First-principles data

formula & space group & system & functional & result \\
\hline
Ca3FeN3 & P63/m & - & r²SCAN & electronic density of states near the Fermi level (within about 0.4 eV) 0.230 states/eV per atom; maximum site-projected spin moment 1.990 Bohr magnetons \\
MoScMgO$_4$ & Imma & Ta atom occupying a Mo lattice site, 25% Ta doping & mTASK & electronic density of states near the Fermi level (within about 0.4 eV) 0.321 states/eV per atom \\